Computed values

A V atom (in Cl2OV; bonded to O and 2 Cl, and to 3 O of the surface) of the adsorbed product of the step O-H* + VOCl3 → O-VOCl2* + HCl on hydroxylated alpha-phase Al₂O₃ (0001) with 15.3 × 10¹⁴ bridging OH groups per cm² (surface coverage 0.73 nm⁻²) was studied in PBEsol ΔSCF on r2SCAN+rVV10 geometries (remark: its lab check passed, but had no case like this; its calibration, in a metal, may not carry over; the product may have lower forms; less sure, as electrons probably drifted into a level that the hole pulls down; less sure for a transition metal in a compound), where its V 2p3/2 core ionization energy (relative to the vacuum level of the surface with no adsorbate, calibrated using one experimental peak) equals 520.56 eV. A V atom (in ClH2NOV; bonded to O, N and Cl, and to O of the surface) of the adsorbed product of the step O-VOCl2* + NH3 → O-VOCl(NH2)* + HCl (earlier: VOCl3 binds at O-H and loses Cl as HCl) on α-cristobalite SiO₂(101) surface with 4.9 single silanol groups per nm² (surface coverage 0.61 nm⁻²) was studied in r2SCAN ΔSCF on r2SCAN+rVV10 geometries (remark: its lab check passed, but had no case like this; its calibration, in a metal, may not carry over; the product may have lower forms; less sure, as electrons probably drifted into a level that the hole pulls down; less sure for a transition metal in a compound), where its V 2p3/2 core ionization energy (relative to the vacuum level of the surface with no adsorbate, calibrated using one experimental peak) equals 523.20 eV.